First-principles data

When rhombohedral ordered MnCo2Sn0.5Ge0.5 (R-3m) is calculated with r2SCAN, the density is 9.04 g/cm³, the energy above competing phases is 15 meV/atom, the cohesive energy is 4.25 eV/atom and the states at Fermi level is 0.34 per eV per atom.

We ran PBE on orthorhombic Ta4B3C (Cmcm) and found that its density is 14.00 g/cm³, its energy above competing phases is 22 meV/atom, its cohesive energy is 8.14 eV/atom and its states at Fermi level is 0.35 per eV per atom.